Calculated properties

Crystal, Space group, System, Functional, Remark, Theoretical band gap [eV]
Au6AgIn2, -, "thin film exposing the (100) face, about 9 Å thick, with Sn for the outermost In", HSEsol, -, 0.00
La4CuZn, P4/mmm, "(110) slab, 5.2 Å film", HSE12, -, 0.00
WPt5, Cmmm, -, HISS, -, 0.00
Be2HgZn3S6, C2, "(100) slab, 11.1 Å film", sX-LDA, -, 2.98
Hf3SSe5, Cm, -, HSE06+D3, -, 1.25
Fe2Al, I41/amd, "(001) slab, 16.7 Å film", GAM, -, 0.00
Co2Te2ClBr, Pmm2, -, HSE, -, 0.00
chalcopyrite CuBSe2, -, "(110) slab, 3.7 Å film", LDA, -, 1.84
Sc3In2Se6, C2/m, "(010) slab, 11.5 Å film", HSE, -, 0.00
IrSiTe, P21/c, -, HSE, -, 1.55
Ir2S3, Pbcn, "(010) slab, 6.0 Å film", GGA-PBEsol, -, 0.00
Mn4FeRu3Ni4Ga4, P-43m, -, GGA-PBEsol, -, 0.00
Ni3GeSi2, -, "thin film exposing the (001) face, about 8 Å thick ({101} on the underlying tetragonal axes), with Pd for the outermost Ni", HSE, -, 0.00
ScPt2Zn, P63/mmc, "(11-20) slab, 10.6 Å film", r²SCAN+SOC, -, 0.00
TaNbSnTe6, Cm, -, r²SCAN+rVV10, -, 0.00
ZrVSb, I4/mmm, "(001) surface, 14.3 Å film", HSE, -, 0.00
Mg2CdZn3S6, P31m, -, GW (G0W0@r²SCAN), -, 3.81
Pb3Sn2SeTe4, Imm2, -, LDA, -, 0.20
BeZnSe2, Pmc21, -, DD-r²SCANH, -, 3.95
V4GeSiN2, P-6m2, "(11-20) surface, 4.4 Å film", HSE12s, -, 0.00
ZrMn2B2, I4/mmm, "(100) slab, 10.1 Å film", HISS, -, 0.00
MoCr3Rh4, I4/mmm, -, GGA-PBEsol, not the ground state, 0.00
SrNi2Si, Pmmn, "(100) slab, 7.9 Å film", HSE12s, -, 0.00
NaLiBe2P2, P-3m1, "(11-20) slab, 5.5 Å film", GGA-PBEsol, -, 1.28